DFT results

We ran TM on SnGe2Si4 (R3m) and found that its theoretical E_LUMO − E_HOMO is 0.135 eV.